Within r²SCAN, mode I cleavage on (10-10) in Sc (P6_3/mmc) (bulk interplanar distance at the cut d = 1.92 Å) (remark: a lower, probably false magnetic state was set aside) is found to have a tensile stress across the cleavage plane when rigidly opened by 1.05 Å of 12.1 GPa, a tensile stress across the cleavage plane when rigidly opened by 1.4 Å of 10.9 GPa, a tensile stress across the cleavage plane when rigidly opened by 1.9 Å of 8.12 GPa, a tensile stress across the cleavage plane when rigidly opened by 2.6 Å of 4.57 GPa and a tensile stress across the cleavage plane when rigidly opened by 3.6 Å of 1.58 GPa.
(01-12) cleavage with H occupying interstitial sites on the fracture plane in Al2O3 (R-3c) (corundum-type structure, 2.05 H per nm² or 1 per 2 primitive cells of the plane, neutral cell, cut between atomic planes 1.35 Å apart, with O outermost on both sides) was studied in r²SCAN, where its tensile stress across the cleavage plane when rigidly opened by 0.25 Å equals 36.2 GPa, its tensile stress across the cleavage plane when rigidly opened by 0.4 Å equals 40.0 GPa, its tensile stress across the cleavage plane when rigidly opened by 0.45 Å equals 39.8 GPa, its tensile stress across the cleavage plane when rigidly opened by 0.65 Å equals 35.2 GPa, its tensile stress across the cleavage plane when rigidly opened by 0.9 Å equals 26.5 GPa and its tensile stress across the cleavage plane when rigidly opened by 1.4 Å equals 12.7 GPa.
Mode I cleavage on (0001) in VSi2 (P6_222) (C40 phase, cleavage at an interlayer spacing of 2.11 Å, mixed V/Si termination on both faces) was studied in r²SCAN (remark: r2SCAN probably overstates the clean faces' magnetism), where its tensile stress across the cleavage plane when rigidly opened by 1.05 Å equals 20.2 GPa, its tensile stress across the cleavage plane when rigidly opened by 1.4 Å equals 9.60 GPa, its tensile stress across the cleavage plane when rigidly opened by 1.9 Å equals 3.87 GPa, its tensile stress across the cleavage plane when rigidly opened by 2.6 Å equals 1.71 GPa and its tensile stress across the cleavage plane when rigidly opened by 3.6 Å equals 0.59 GPa.
Mode I cleavage on (11-20) in C (P6_3/mmc) (graphitic phase, cleaved between atomic planes spaced 1.23 Å apart) was studied in r²SCAN+rVV10, where its tensile stress across the cleavage plane when rigidly opened by 1.05 Å equals 82.2 GPa, its tensile stress across the cleavage plane when rigidly opened by 1.4 Å equals 30.5 GPa, its tensile stress across the cleavage plane when rigidly opened by 1.9 Å equals 4.34 GPa, its tensile stress across the cleavage plane when rigidly opened by 2.6 Å equals 1.49 GPa and its tensile stress across the cleavage plane when rigidly opened by 3.6 Å equals 0.62 GPa.
Mode I cleavage on (0001) in MoC (P-6m2) (isostructural with WC, split between atomic planes initially 1.41 Å apart, exposing Mo on one face and C on the opposite face) was studied in r²SCAN, where its tensile stress across the cleavage plane when rigidly opened by 1.05 Å equals 64.4 GPa, its tensile stress across the cleavage plane when rigidly opened by 1.4 Å equals 39.8 GPa, its tensile stress across the cleavage plane when rigidly opened by 1.9 Å equals 17.6 GPa, its tensile stress across the cleavage plane when rigidly opened by 2.6 Å equals 5.23 GPa and its tensile stress across the cleavage plane when rigidly opened by 3.6 Å equals 1.04 GPa.
Mode I cleavage on (0001) in MoTe2 (P6_3/mmc) (2H, Te/Te termination, interplanar spacing 3.52 Å at the cut) was studied in r²SCAN+rVV10, where its tensile stress across the cleavage plane when rigidly opened by 0.15 Å equals 0.74 GPa, its tensile stress across the cleavage plane when rigidly opened by 0.3 Å equals 1.19 GPa, its tensile stress across the cleavage plane when rigidly opened by 0.45 Å equals 1.46 GPa, its tensile stress across the cleavage plane when rigidly opened by 0.6 Å equals 1.57 GPa, its tensile stress across the cleavage plane when rigidly opened by 0.74 Å equals 1.60 GPa and its tensile stress across the cleavage plane when rigidly opened by 0.8 Å equals 1.59 GPa.
Mode I cleavage on (101) in TiO2 (I4_1/amd) (anatase, split between layers spaced 1.18 Å apart, with O as the outermost layer on each side) was studied in r²SCAN, where its tensile stress across the cleavage plane when rigidly opened by 0.15 Å equals 18.1 GPa, its tensile stress across the cleavage plane when rigidly opened by 0.3 Å equals 24.3 GPa, its tensile stress across the cleavage plane when rigidly opened by 0.38 Å equals 24.9 GPa, its tensile stress across the cleavage plane when rigidly opened by 0.45 Å equals 24.5 GPa, its tensile stress across the cleavage plane when rigidly opened by 0.6 Å equals 22.1 GPa and its tensile stress across the cleavage plane when rigidly opened by 0.8 Å equals 17.7 GPa.
Within r²SCAN, mode I cleavage on (101) in SnO2 (P4_2/mnm) (rutile phase, oxygen termination on both faces, cut through a 1.03 Å interlayer gap) is found to have a tensile stress across the cleavage plane when rigidly opened by 0.15 Å of 23.9 GPa, a tensile stress across the cleavage plane when rigidly opened by 0.3 Å of 33.7 GPa, a tensile stress across the cleavage plane when rigidly opened by 0.45 Å of 35.6 GPa, a tensile stress across the cleavage plane when rigidly opened by 0.6 Å of 33.3 GPa, a tensile stress across the cleavage plane when rigidly opened by 0.8 Å of 27.8 GPa and a tensile stress across the cleavage plane when rigidly opened by 1.05 Å of 20.3 GPa.
Within r²SCAN, cleavage through a sheet of Cr on Ta sites in the (10-10) plane of TaN (P-6m2) (WC-type structure, 2.95 Cr per nm² or 1 per 4 primitive cells of the plane, neutral cell, cut between atomic planes 1.70 Å apart, with N outermost on one side and Ta on the other) (remark: r2SCAN probably overstates the clean faces' magnetism) is found to have a tensile stress across the cleavage plane when rigidly opened by 2.2 Å of 3.09 GPa.
Within r²SCAN, cleavage through a sheet of P on Mo sites in the (100) plane of Mo (Im-3m) (2.52 P per nm² or 1 per 4 primitive cells of the plane, neutral cell, cut between atomic planes 1.58 Å apart) (remark: r2SCAN probably overstates the clean faces' magnetism) is found to have a tensile stress across the cleavage plane when rigidly opened by 0.25 Å of 29.5 GPa, a tensile stress across the cleavage plane when rigidly opened by 0.45 Å of 37.8 GPa, a tensile stress across the cleavage plane when rigidly opened by 0.58 Å of 39.0 GPa, a tensile stress across the cleavage plane when rigidly opened by 0.65 Å of 38.7 GPa, a tensile stress across the cleavage plane when rigidly opened by 0.9 Å of 35.1 GPa and a tensile stress across the cleavage plane when rigidly opened by 1.4 Å of 24.4 GPa.
Within r²SCAN, brittle cleavage along a (111) sheet of Zr solutes occupying Rh lattice sites in Rh (Fm-3m) (zirconium sheet concentration 4.0/nm², equivalent to 1 in every 4 primitive planar cells, neutral supercell, split at an interlayer distance of 2.19 Å) (remark: r2SCAN probably overstates the clean faces' magnetism) is found to have a tensile stress across the cleavage plane when rigidly opened by 2.2 Å of 5.46 GPa.
Within r²SCAN, mode I cleavage on (100) in VC (Fm-3m) (both surfaces V–C terminated, initial interplanar distance 2.07 Å at the cleavage plane) is found to have a tensile stress across the cleavage plane when rigidly opened by 1.05 Å of 14.9 GPa, a tensile stress across the cleavage plane when rigidly opened by 1.4 Å of 8.67 GPa, a tensile stress across the cleavage plane when rigidly opened by 1.9 Å of 4.22 GPa, a tensile stress across the cleavage plane when rigidly opened by 2.6 Å of 1.70 GPa and a tensile stress across the cleavage plane when rigidly opened by 3.6 Å of 0.36 GPa.